B1WC run on ordered Mg0.125Zn0.875S0.125Se0.875 (space group No. 8), copper substituting for zinc (site 5 of 5), 14.3% Cu (remark: doubtful) finished: net spin moment of the cell = 0.000 μB, largest spin moment on one atom = 0.000 μB
DFT (r2SCAN) run on CaPuO4 (space group No. 166), neutral oxygen vacancy (10-fold site), 24-atom cell (remark: doubtful) finished: density of states within about 0.4 eV of the Fermi level = 0.285 states/eV per atom, spin polarisation near the Fermi level = 100 %
hybrid DFT (HSE06) run on TaNb2Mo9 (space group No. 71) finished: volume = 16 Å³/atom
r2SCAN+rVV10 run on Ta3Cr (space group No. 123) finished: density of states within about 0.4 eV of the Fermi level = 1.107 states/eV per atom
DFT (r2SCAN) run on Ag3In (space group No. 139), (100) face, 6.2 Å film finished: density of states within about 0.2 eV of the Fermi level = 0.270 states/eV per atom
DFT (r2SCAN) run on Mn2GeO4, (010) film, about 14 Å thick, with Co for the outermost Mn finished: ionization energy = 4.8 eV
hybrid DFT (HSE06) run on Ba2MgAg3Zn4 (space group No. 115), neutral silver self-interstitial, 30-atom cell finished: density of states within about 0.4 eV of the Fermi level = 0.467 states/eV per atom
hybrid DFT (HSE06) run on Cu2Cr3AsS8 (space group No. 166), neutral chromium vacancy, 28-atom cell finished: net spin moment of the cell = 10.84 μB, largest spin moment on one atom = 2.816 μB